DFT results

crystal & symmetry & case & method & remark & result \\
\hline
monoclinic AuAgAsPO$_{4}$ & Pm & - & OFR2 & - & theoretical energy gap 0.16 eV \\
tetragonal ordered Zr$_{0.5}$Ti$_{3.5}$AuAg & I4mm & - & r2SCAN meta-GGA & - & DOS within ~0.4 eV of E$_{F}$ 0.677 states/eV per atom; mixing enthalpy with respect to P4/mmm Zr$_{4}$AuAg and P4/mmm Ti$_{4}$AuAg 11.75 meV atom⁻¹ \\
tetragonal ordered Mg$_{0.5}$Zn$_{1.5}$La & P4/mmm & - & vdW-DF3-opt2 & - & DOS within ~0.4 eV of E$_{F}$ 0.779 states/eV per atom \\
tetragonal SnIn$_{2}$Ag$_{12}$Au & P4mm & point defect $\mathrm{Va_{Ag}}^{×}$ (site 8 of 8), relative to the pure elements, supercell of 32 atoms & r2SCAN meta-GGA & - & E$_{f}$ 0.57 eV \\
Y2TeSe & P4mm & (110) surface, 14.5 Å film & HSE06 hybrid DFT & doubtful: it includes the strain energy of another functional's geometry & specific surface energy 0.35 J/m2 \\
BaHg2 & Imma & Ga substituting for Hg, 1 in 16 & DFT-LDA & - & DOS within ~0.4 eV of E$_{F}$ 0.630 states/eV per atom \\
BaSrPdAl & R3m & (11-20) surface, 6.6 Å film & PET-OMat-S (machine-learned potential) & - & specific surface energy 0.44 J/m2 \\
tetragonal PtMo$_{2}$Ti & P4$_{2}$/mmc & point defect $\mathrm{Va_{Ti}}^{×}$, 32-atom supercell & HSE06 hybrid DFT & - & DOS within ~0.4 eV of E$_{F}$ 0.851 states/eV per atom \\